Calculated properties

Task: estimate the r2SCAN+rVV10 result for Si(OEt)4 adsorbed on bare Al(111) (coverage 0.91 per nm², intact).
Answer: shortest bond from adsorbate O to surface Al 2.27 Å, largest change in C-O bond length on adsorption 0.048 Å and largest change in Si-O bond length on adsorption 0.034 Å

Task: estimate the harmonic transition-state theory on r2SCAN+rVV10//rev-vdW-DF2 result for the surface reaction SiH2I2_ad → SiH2I_ad + I_ad on Si-terminated CoSi2(111) in the presence of 5.4 coadsorbed Co per nm² (surface cell area 1.12 nm²) (remark: the same calculation in rev-vdW-DF2 missed its lab check on clean surfaces' barriers; the saddle has no imaginary mode on a rigid slab; may include the slab's own magnetism; the barrier may be too low, as DFT didn't follow the whole path; an earlier saddle may be higher).
Answer: log10 of the reaction probability per collision from the gas (300 °C) 0.0